Calculated properties

At the PBEsol (partly with r²SCAN force constants) + T-matrix and Boltzmann transport level, a lithium interstitial defect (Li$_{i}$) in alpha-BeO (defects of charge +1 at 1×10²⁰ cm⁻³, 300 K, single-mode relaxation time approximation, no scattering by free electrons or holes) (remark: the same calculation in r2SCAN missed its lab check on dopants that give free carriers; the defect's scattering is probably a little low) shows a cut-off frequency below which phonon modes account for 50% of the lattice heat conduction of 7.7 THz and a phonon mean free path (MFP) at which cumulative κ reaches 50% of the total of 91 nm. At the r²SCAN + T-matrix and Boltzmann transport level, an arsenic substitutional on indium (As$_{In}$) in GaInZnO$_{4}$ (R3m, rhombohedral) (ordered structure, charge state +2, phonon-carrier scattering neglected, defect concentration 1×10²⁰ cm⁻³, directionally averaged) (remark: this method missed its lab check on dopants that give free carriers; the real, disordered material conducts heat much less well) shows a κ$_{lat}$ at 300 K with the defects modeled as pure mass disorder of 24.2 W/m-K. At the ωB97M-V//ωB97X-D3(BJ) level, gaseous SiH(OH)3 (name: trihydroxysilane) shows an energy change of the cation on relaxation from the neutral geometry of -0.98 eV. At the rev-vdW-DF2 level, the reaction C2H5* → CH3* + CH2* on Co/Si-terminated CoSi(100) (remark: this method missed its lab check) shows an intrinsic activation energy of the surface step, from the adsorbed reactant of 1.32 eV.